Computed values

Compound, Space group, System, Functional, Result
Rb5Ba3WSb3O16, P1, -, r2SCAN meta-GGA, volume 19.6 Å³/atom
La4Mo3O12, P-1, -, r²SCAN+U, formation energy -3.01 eV/atom
FePd6, C2/m, -, r2SCAN meta-GGA, volume 14.6 Å³/atom
Cl2Hg3O2, P21/c, -, r²SCAN+rVV10, formation energy -0.60 eV/atom
Pt7RhO15F, R3, -, B3LYP, net magnetic moment 0.00 μB/atom
HfPd6Sn, P4/mmm, -, r2SCAN meta-GGA, formation energy -0.70 eV/atom
Cs2P2Si, Ibam, -, HSE06 hybrid DFT, calculated least direct gap 2.41 eV; calculated band gap with spin-orbit coupling 2.01 eV
CdInPS, R3m, Si on P's site, "r²SCAN, against HSE06's band edges", "defect's donor level, below the conduction-band bottom 1.20 eV; defect's deepest level, from the nearer band edge 0.33 eV; Si's acceptor level above the valence-band top 0.33 eV"
Ru2HfSi, Fm-3m, (331) surface, r2SCAN meta-GGA, surface energy 2.71 J/m2
F6IrRu, R-3, -, r2SCAN meta-GGA, volume 12.2 Å³/atom
C3Hf2N3TaZr3, P2/m, -, r2SCAN meta-GGA, volume 12.0 Å³/atom
AlK4Se3, C2/m, -, r²SCAN+rVV10, volume 32.0 Å³/atom
Hf5Zr15O37S, P1, -, r²SCANh, calculated band gap 2.12 eV
BaGa4K2Si8Te24, P422, -, r²SCAN+rVV10, shear modulus 10 GPa; Young's modulus 24 GPa
Li3N2Y, Ia-3, -, HSE06 hybrid DFT, calculated band gap 3.01 eV
In9Mg, P2/m, -, r²SCAN+rVV10, energy above competing phases -1 meV/atom; states at Fermi level 0.41 per eV per atom